bare a-InGaZnO4, surface Ga atom (bonded to 3 O; 2.5 Å below the adsorbate-free surface's top heavy atom) beside reacted Si2H6 (split into H3OSi (with O from the slab, with no bond to the surface) and SiH3 (on O)), adsorbed at an areal density of 0.86/nm² by HSE06 ΔSCF on r2SCAN+rVV10 geometries (remark: its lab check passed, but had no case like this; one small patch, and a learned potential made the glass; its calibration, in a metal, may not carry over; other products may be lower) → EB(Ga 2p3/2) (adsorbate-free surface E_vac = 0, calibrated to one experimental line) 1122.99 eV